Pt (Fm-3m), in shear on (001) along [100], other stresses relaxed / r2SCAN (remark: a lower, probably false magnetic state was set aside) / distance between the Pt-Pt neighbours that the load stretches most (at 4.7% shear strain): 2.877 Å / distance between the Pt-Pt neighbours that the load stretches most (at 5.2% shear strain): 2.890 Å / distance between the Pt-Pt neighbours that the load stretches most (at 7% shear strain): 2.935 Å / distance between the Pt-Pt neighbours that the load stretches most (at 10.5% shear strain): 3.043 Å